Simulation summary

crystal, space group, case, theory, remark, quadrupole coupling eQVzz/h of ⁹¹Zr [MHz]
monoclinic ZrO2, P21/c, "Al on Zr's site next to interstitial H, charge -1, spin 1/2, about C1 symmetry, nucleus: Zr with 7 O at 2.07 to 2.32 Å, 3.32 Å from the atom with the most spin", DD-PBE0 on HSE06 geometries, not checked against measurements; this charge is never the stable one, -24.5